Formula, Symmetry, System, Functional, Remark, Result
amorphous Ga2O3, -, "Ga atom (bonded to 5 O; 3.93 Å from the defect) at interstitial H (charge -1; as H on metal; nearest metals Ga at 1.6 Å, Ga at 2.8 Å, Ga at 2.9 Å, Ga at 3.0 Å and Ga at 3.2 Å)", r2SCAN, such values missed their lab check; a learned potential made the glass; usually not the lowest form at this charge, ⁷¹Ga quadrupolar coupling constant C_Q 16.3 MHz; ηQ 0.67
TaN, P-62m, "interstitial I, another low site, I takes a site of N and pushes that atom out, I next to 5 Ta and 5 N, host Ta/N displaced off the lattice sites, 0.41 Å from the nearest ideal N site", r2SCAN, -, d_min(I-Ta) 2.38 Å; d_min(I-N) 2.63 Å; shortest I–V_Ta distance 1.6 Å
gaseous MoF2, -, name: molybdenum difluoride, G0W0@ωB97X-D3(BJ)//ωB97X-D3(BJ), not checked against measurements, "vertical ionization energy from occupied level 7 (counted from the HOMO, degenerate levels as one) 15.7 eV; vertical ionization energy from occupied level 8 (counted from the HOMO, degenerate levels as one) 16.1 eV; vertical ionization energy from occupied level 9 (counted from the HOMO, degenerate levels as one) 35.2 eV; vertical ionization energy from occupied level 10 (counted from the HOMO, degenerate levels as one) 35.7 eV"
the gas-phase oxidative addition TaHCp2 + N2H4 → TaH(NH2)2Cp2, -, -, transition-state theory with Eckart tunneling on ωB97M-V//ωB97X-D3(BJ), "this method missed its lab check on rates; needs a change of spin, so may be far slower; may be far slower at low pressure; a path in another spin may be far faster; strong spin-orbit coupling is left out", log10 of the high-pressure-limit rate constant (cm³ molecule⁻¹ s⁻¹) for the triplet pathway at 100 °C -33.2; log10 of the high-pressure-limit rate constant (cm³ molecule⁻¹ s⁻¹) for the triplet pathway at 200 °C -30.5; log10 of the high-pressure-limit rate constant (cm³ molecule⁻¹ s⁻¹) for the triplet pathway at 300 °C -28.0; log10 of the high-pressure-limit rate constant (cm³ molecule⁻¹ s⁻¹) for the triplet pathway at 400 °C -26.0
HfO2, "Pca21, no. 29", "Si-on-Hf substitution, net spin 0 μB at charge 0 and 1 μB at charge -1, in a metastable form at charge 0", DD-r²SCAN, such values missed their lab check, "structural relaxation energy of the q = 0 state from the atomic positions of the q = -1 state 2.21 eV; HR factor, q = 0, starting at the q = -1 geometry 51; effective vibrational energy ħΩ of the charge 0 state along the 0/-1 configuration coordinate 41 meV; effective vibrational energy ħΩ of the charge -1 state along the 0/-1 configuration coordinate 26 meV; photoluminescence linewidth at 0 K for recombination of a valence-band hole with the defect in charge state -1 0.48 eV"
unpassivated Si(100) with a p(2×2) buckled-dimer reconstruction, -, "reaction SiH3(NiPr2) → SiH3* + NiPr2* (dissociative adsorption), 1.18 nm² cell", r²SCAN+rVV10, the path was followed in a higher electronic state, zero-point-energy change from the separated reactants to the product -0.01 eV
the reaction Al(N(CH3)2)2(Me-amd)* → Al(N(CH3)2)2* + Me-amd* on Al/Cu-terminated θ-CuAl2(101), -, "Me-amd: N,N'-dimethylacetamidinate", optB88-vdW//rev-vdW-DF2, this method puts whole depositions too far uphill, reaction energy for separately adsorbed reactants and products 0.26 eV
amorphous InZnO_x (In/Zn = 1/2), -, "O atom (neighbours Zn at 1.91 Å (which has 4 O), Zn at 1.93 Å (4 O), In at 2.15 Å (5 O); 3.14 Å from the defect) at an O vacancy (charge +2; the missing O was bonded to 1 In and 3 Zn; nearest metals Zn at 2.5 Å, In at 2.8 Å, Zn at 2.9 Å, Zn at 3.0 Å and Zn at 3.1 Å), 1 eV broadening, energy scale calibrated to ZnO's measured peak", LAK with a full core hole on r²SCAN geometries, such values missed their lab check; a learned potential made the glass, O K-edge onset energy (σ = 0.25 Mb) 530.88 eV; spectral centroid Ec of the oxygen K-edge absorption in the range 528 to 548 eV 538.61 eV; O K-edge NEXAFS peak position (1st of 3) 534.0 eV; energy position of oxygen K-edge XANES peak 2 of 3 539.6 eV; energy of the 3rd of 3 peaks in the O K-edge XAS spectrum 544.7 eV
Ti2CN, "I41/amd, no. 141", "Sn-on-C substitution, an ordered alloy", optB86b-vdW on r²SCAN geometries, not checked against measurements, dissolution energy of Sn with bulk Sn and diamond as reference states 8.45 eV
HfZrO4, "Pc, no. 7", "Si-on-Hf substitution adjacent to a Si-on-Hf substitution, an ordered alloy, in its lowest form at each charge", HSE06, not checked against measurements, "formation energy change ΔE_form of the defect in charge state 0 for a -1.5% hydrostatic change in cell volume -191 meV; formation energy change ΔE_form of the defect in charge state 0 for a +1.5% hydrostatic change in cell volume 155 meV; formation energy at -2% (001) biaxial strain relative to the unstrained crystal, q = 0 -150 meV; ΔEf (q = 0) at -1% strain under uniaxial stress along [100] 103 meV; ΔEf (q = 0) at +1% strain under uniaxial stress along [100] -136 meV"
"near-interface Si dangling bond (back bonds: 2 Si, 1 O) in SiO2 on Si(001)", -, "1.2 Å into the Si from interface 1, total charge 0, reaction: Si-H + NH3 → Si-NH2 + H2", HSE06, one path at one site in one model; not checked against measurements, forward barrier height 0.85 eV; energy of the transition state relative to the final state 0.90 eV; reaction energy -0.06 eV
rutile TiO2, "P42/mnm, no. 136", "Ni-on-Ti substitution, charge +1, spin 1/2, about C1 symmetry, nucleus: O with 1 Ni at 1.85 Å and 2 Ti at 1.93 to 2.00 Å, 3.71 Å from the atom with the most spin", HSE06, this charge is never the stable one; the ground state is unsure, p-orbital spin population in the atom's PAW sphere -0.011 electrons